{"formula": "NbTe3", "case": "Zr_Nb in a sheet, substituted fraction x = 1/8", "xc": "r2SCAN meta-GGA", "cell length a [Å]": 3.698, "cell length b [Å]": 8.692, "thickness t measured between outermost atomic centres [Å]": 4.461, "⟨dNN⟩ (dopant site, 8-fold coordination) [Å]": 2.986, "relative change in area per atom [%]": 0.903}
{"formula": "monoclinic Pb4Sn2S3Se3", "sg": "Cm", "case": "Tl_Pb (site 1 of 4), doped with 25% thallium", "xc": "r2SCAN meta-GGA", "cell length a [Å]": 22.36, "cell length b [Å]": 4.204, "lattice parameter c [Å]": 7.472, "⟨dNN⟩ (dopant site, 6-fold coordination) [Å]": 3.172, "ΔV/V (per-atom volumes) [%]": -1.217}
{"formula": "chalcopyrite AISe", "case": "Tl_In, substituted fraction x = 1/8", "xc": "r2SCAN meta-GGA", "cell length a [Å]": 6.155, "lattice parameter c [Å]": 11.91, "⟨dNN⟩ (dopant site, 4-fold coordination) [Å]": 2.688, "ΔV/V (per-atom volumes) [%]": 0.527}
{"formula": "orthorhombic ordered Sn0.375Si0.625", "sg": "Fmm2", "case": "P_Si (site 3 of 3), substituted fraction x = 1/20", "xc": "r2SCAN meta-GGA", "cell length a [Å]": 8.261, "cell length b [Å]": 8.312, "lattice parameter c [Å]": 11.65, "⟨dNN⟩ (dopant site, 4-fold coordination) [Å]": 2.474, "ΔV/V (per-atom volumes) [%]": -0.319}
{"formula": "CoAuSn6", "sg": "R-3", "case": "Pd substituting for Au, 1 in 4", "xc": "r2SCAN meta-GGA", "cell length a [Å]": 6.370, "lattice parameter c [Å]": 16.27, "⟨dNN⟩ (dopant site, 6-fold coordination) [Å]": 2.732, "ΔV/V (per-atom volumes) [%]": -0.541}
{"formula": "orthorhombic Cd6Hg2PS7", "sg": "Imm2", "case": "two widely spaced dopants", "xc": "r2SCAN meta-GGA", "cell length a [Å]": 8.274, "cell length b [Å]": 8.174, "lattice parameter c [Å]": 24.11, "d_min(P–P) [Å]": 7.197}
{"formula": "tetragonal LaRhBN", "sg": "P4/nmm", "xc": "DFT (PBEsol)", "cell length a [Å]": 3.836, "lattice parameter c [Å]": 7.457}
{"formula": "tetragonal Sr2Rh4ZnSn3", "sg": "P-4m2", "xc": "r2SCAN meta-GGA", "cell length a [Å]": 4.480, "lattice parameter c [Å]": 10.66}